zinc-blende Si0.5Ge0.5 [F-43m]
functional: PBEsol
remark: doubtful
ΔE_mix vs. Fd-3m Si and Fd-3m Ge: 16.34 meV/atom